compound; space group; method; remark; result
LiAgCdSiSe3Te; P1; DFT-PBEsol; -; "reciprocal of the direction-averaged inverse hole effective mass 0.821 mₑ; Hill-averaged shear modulus G_H 14.78 GPa; E_Hill 39.65 GPa; Poisson's ratio ν_H in the Hill approximation 0.342; longitudinal wave speed c_L in a polycrystal 3.486 km/s"
NaGaS2; P-3m1, #164; PET-MAD-S 1.6 (machine-learned potential); without LO-TO splitting; top zone-centre optical mode 317 cm-1